DFT results

With HSE06 hybrid DFT, we obtain for a neutral V$_{\mathrm{Ir}}$ center in rhombohedral Sc$_{4}$IrNiCu$_{2}$ in R$\bar{3}$m (32-atom cell) an electronic DOS in a window of about ±0.4 eV centered on the Fermi energy of 0.521 states/eV per atom. Calculations on a Gd$_{\mathrm{Ta}}$ center in 2H-tantalum disulfide (25% Gd) with r2SCAN+D3(BJ) yield an electronic DOS in a window of about ±0.4 eV centered on the Fermi energy of 0.482 states/eV per atom, a spin polarization near E$_{F}$ of 42.42 %, a total spin moment m$_{s}$ of the cell of 3.959 μB and a largest local spin magnetic moment μ$_{spin}$ of 6.956 μB. Calculations on a N$_{\mathrm{O}}$ center in trigonal Zr$_{2}$O in P$\bar{3}$m1 (1 in 9) with DFT (PBEsol) yield an electronic DOS in a window of about ±0.4 eV centered on the Fermi energy of 0.438 states/eV per atom. Calculations on LaPtSi2 in Cmcm with DFT (PBEsol) yield an electronic DOS in a window of about ±0.4 eV centered on the Fermi energy of 0.364 states/eV per atom, a Voigt–Reuss–Hill shear modulus of 63.69 GPa, a Hill-averaged Young's modulus of 163.9 GPa, a Poisson's ratio (Hill) of 0.286, a longitudinal sound speed in the polycrystalline material of 5.024 km/s and a transverse sound velocity v$_{t}$ of the polycrystalline aggregate of 2.748 km/s. With DFT (PBEsol), we obtain for an Al$_{\mathrm{Ge}}$ center (next to 3 Ir and 6 Mg) in hexagonal MgIrGe in P$\bar{6}$2m (1 in 9) an electronic DOS in a window of about ±0.4 eV centered on the Fermi energy of 0.337 states/eV per atom. With HSEsol, we obtain for Sc4Ta2BC3 in P1 an electronic DOS in a window of about ±0.4 eV centered on the Fermi energy of 0.304 states/eV per atom and a ΔH$_{mix}$ relative to Sc$_{2}$TaC$_{2}$ (C2/c) and Sc$_{2}$TaB$_{2}$ (C2/c) of -4.700 meV atom⁻¹. With HSE06 hybrid DFT, we obtain for Te substituting for Se (next to 3 Ba and 3 La) in BaLa2Se3 in P-3m1 (1 in 12) an electronic DOS in a window of about ±0.4 eV centered on the Fermi energy of 0.325 states/eV per atom. Calculations on trigonal VTaC$_{2}$ in P3 with r2SCAN meta-GGA yield an electronic DOS in a window of about ±0.4 eV centered on the Fermi energy of 0.444 states/eV per atom. With HSEsol, we obtain for orthorhombic Ta$_{3}$NbW$_{2}$Ru$_{2}$ in Pmm2 an electronic DOS in a window of about ±0.4 eV centered on the Fermi energy of 0.306 states/eV per atom. With HSE06 hybrid DFT, we obtain for Pt2Ni2GeTi in P4mm (remark: doubtful: the average over energy may be far from the value at the Fermi level itself, and can even change the other way) an electronic DOS in a window of about ±0.4 eV centered on the Fermi energy of 0.282 states/eV per atom. With DFT (PBEsol), we obtain for monoclinic Hf$_{6}$Ta$_{2}$C$_{5}$N$_{3}$ in Pm an electronic DOS in a window of about ±0.4 eV centered on the Fermi energy of 0.267 states/eV per atom. Calculations on Zn substituting for Cu (7-fold site) in YCu3P2 in P-3m1 (3.7% Zn) with DFT (PBEsol) yield an electronic DOS in a window of about ±0.4 eV centered on the Fermi energy of 0.152 states/eV per atom. Calculations on Ba8Pt3S in R-3m with HSE06 hybrid DFT yield an electronic DOS in a window of about ±0.4 eV centered on the Fermi energy of 0.606 states/eV per atom, a Voigt–Reuss–Hill shear modulus of 6.54 GPa, a Hill-averaged Young's modulus of 17.17 GPa, an elastic stiffness c11 of 34.02 GPa, an elastic stiffness c12 of 11.82 GPa and an elastic stiffness c13 of 7.65 GPa. Calculations on a neutral Ag$_{\mathrm{i}}$ center in monoclinic Au$_{3}$Ag$_{2}$In$_{3}$ in C2/m (24-atom cell) with HISS yield an electronic DOS in a window of about ±0.4 eV centered on the Fermi energy of 0.238 states/eV per atom. Calculations on an I$_{\mathrm{Te}}$ center (site 1 of 3) in monoclinic Ba$_{2}$AlTe$_{4}$ in P2$_{1}$/m (1 in 16) with optPBE-vdW (remark: doubtful) yield an electronic DOS in a window of about ±0.4 eV centered on the Fermi energy of 0.125 states/eV per atom. Calculations on a Pb$_{\mathrm{Al}}$ center in tetragonal YSc$_{2}$Al in P4mm (1 in 8) with HSE06 hybrid DFT yield an electronic DOS in a window of about ±0.4 eV centered on the Fermi energy of 0.937 states/eV per atom. With DFT (PBEsol), we obtain for a neutral Ag vacancy (next to 10 Ag and 2 Cr) in CrAg8 in I4/mmm (27-atom cell) an electronic DOS in a window of about ±0.4 eV centered on the Fermi energy of 0.328 states/eV per atom, a total spin moment m$_{s}$ of the cell of 13.57 μB and a largest local spin magnetic moment μ$_{spin}$ of 3.914 μB. With HSE06 hybrid DFT, we obtain for Ce substituting for Ti (12-fold site) in Ti5Te4 in I4/m (1 in 15) an electronic DOS in a window of about ±0.4 eV centered on the Fermi energy of 0.522 states/eV per atom. Calculations on Al substituting for Ge (site 4 of 8) in SnGe8Si in R3m (1 in 24) with DFT (PBEsol) (remark: doubtful: it relaxed to a cell whose proportions differ from the given one's by over 8%) yield an electronic DOS in a window of about ±0.4 eV centered on the Fermi energy of 0.118 states/eV per atom. Calculations on orthorhombic Ca$_{2}$Ga$_{6}$SiGe in Amm2 with AM05 yield an electronic DOS in a window of about ±0.4 eV centered on the Fermi energy of 0.294 states/eV per atom. With HSE06 hybrid DFT, we obtain for a Pb$_{\mathrm{Mo}}$ center (next to 2 V and 6 W) in orthorhombic VW$_{5}$Mo$_{6}$ in Immm (1 in 12) an electronic DOS in a window of about ±0.4 eV centered on the Fermi energy of 0.404 states/eV per atom. Calculations on rhombohedral Sc$_{4}$AgCu$_{2}$Ga in R$\bar{3}$m with DFT (PBEsol) yield an electronic DOS in a window of about ±0.4 eV centered on the Fermi energy of 0.835 states/eV per atom. With HSE06 hybrid DFT, we obtain for a Rh$_{\mathrm{Co}}$ center in orthorhombic Zr$_{2}$CoNiSb$_{2}$ in Fdd2 (1 in 4) an electronic DOS in a window of about ±0.4 eV centered on the Fermi energy of 0.349 states/eV per atom. With r2SCAN meta-GGA, we obtain for Pb substituting for Bi (8-fold site) in CaRhBi2 in P4/nmm (1 in 16) an electronic DOS in a window of about ±0.4 eV centered on the Fermi energy of 0.558 states/eV per atom.